First-principles data

- ErGa (space group No. 63): SCAN+rVV10 magnetization M 1.66 μB/atom
- HfS₈Zr₁₅ (space group No. 156): r2SCAN unit-cell parameter a 6.885 Å, cell length c 11.91 Å